First-principles data

formula & space group & case & theory & remark & formation energy [eV/atom] \\
\hline
tetragonal Y$_2$Sr$_2$O$_4$IBr & P4mm & 2 + 2 superlattice & DFT (r2SCAN) & - & -3.14 \\
tetragonal Pd$_2$LaSbAs & P4/nmm & - & OFR2 & doubtful: it includes the strain energy of another functional's geometry & -0.98 \\
MoNi3 & Pm-3m & - & DFT (r2SCAN) & doubtful: it includes the strain energy of another functional's geometry & 0.12 \\
orthorhombic Y$_2$NiRh intermetallic & Pmmn & 2 + 2 superlattice & DFT (r2SCAN) & - & -0.55 \\
SnGeS2 & Pmc21 & 3 + 3 superlattice & r²SCAN+rVV10 & - & -0.44 \\
tetragonal Al$_4$Au$_3$SrBaAs & P-4m2 & 2 + 2 superlattice & DFT (PBEsol) & - & -0.63 \\
WIr4 & I4/m & - & DFT (PBEsol) & - & -0.19 \\
A15 AuV$_3$ & - & - & OFR2 & doubtful: it includes the strain energy of another functional's geometry & -0.07 \\